Calculated properties

When AgAuBr2 (C2/m) is calculated with r2SCAN+rVV10 shifted to the HSE06 gap, the absorption threshold for vertical transitions at α = 1 μm⁻¹ is 2.95 eV, the calculated blueshift of the absorption onset from the bandgap is 0.18 eV, the absorption threshold for vertical transitions at α = 10 μm⁻¹ is 3.48 eV, the α_dir(589 nm) is 0.00 per μm and the theoretical maximum power conversion efficiency of a 0.5 μm thick solar cell from direct absorption is 4.9 %.

We ran r2SCAN shifted to the HSE06 gap on Gd3YAl4O12 (Pm) and found that its absorption threshold for vertical transitions at α = 1 μm⁻¹ is 6.97 eV, its calculated blueshift of the absorption onset from the bandgap is 0.05 eV, its absorption threshold for vertical transitions at α = 10 μm⁻¹ is 7.05 eV, its α_dir(589 nm) is 0.00 per μm and its theoretical maximum power conversion efficiency of a 0.5 μm thick solar cell from direct absorption is 0.0 %.